TASK gives V_O[0] in BaMnPtO6 (P312, trigonal) (27-atom cell) a calculated energy gap between occupied and unoccupied states of 0.000 eV.